First-principles data

[DFT-r2SCAN] silicon-doped tetragonal HfO2 (P42/nmc) with 6.25% of cation sites taken by Si and 1.56% of O sites empty without charge compensation, fully relaxed, single Hf30Si2O63 SQS (remark: the same calculation in r2SCAN+rVV10 missed its lab check; the tetragonal cell is distorted, and is tetragonal only on average): E − E_Pca2_1 = -6.0 meV per formula unit
[RPBE//PBE0-D3(BJ)] gas-phase reaction CH3CHCHCCH → CH2CCHCCH + H2 (remark: not checked against measurements): heat of reaction, ΔH, at 298 K = 156.3 kJ/mol